First-principles data

crystal; symmetry; case; method; result
Cs2MgGe; Cmcm; on the lattice of Cs2MgPb; SOGGA; calculated band gap 0.00 eV
Li2CdSiS2Se2; Cc; +1.5% biaxial strain in the (001) plane; DFT-PBEsol; volume 22.2 Å³ per atom
P2TeS8; C2/m; -; HSE06+D3; "lattice constant a 9.470 Å; lattice constant b 11.14 Å; lattice constant c 6.018 Å; density 2.458 g/cm³; mean distance to the nearest neighbour 2.088 Å; β of the conventional cell 108.4 °"
InAgTeSe; P2/m, monoclinic; -; PET-MAD-S 1.6 (machine-learned potential); energy of formation -0.32 eV per atom
RaAgSF; P4/nmm, tetragonal; -; DFT-HSE06; calculated band gap 2.28 eV
Sc2Ti2BiSb; Cmcm, orthorhombic; -; MACE-MPA-0 (machine-learned potential); energy of formation -0.56 eV per atom
YbAg2P2; P-3m1, trigonal; on the lattice of YbZn2P2; DFT-PBEsol; "density of states within about 0.2 eV of the Fermi level 0.847 states/eV per atom; shear modulus (Hill average) 42.02 GPa; Young's modulus (Hill average) 112.0 GPa; elastic constant C11 169.1 GPa; elastic constant C12 88.13 GPa; elastic constant C13 86.43 GPa"
ordered Ta1.5Nb0.5O5; Cm, monoclinic; +1.6% biaxial strain in the (001) plane; GW (G₀W₀@r²SCAN); calculated smallest direct gap 3.077 eV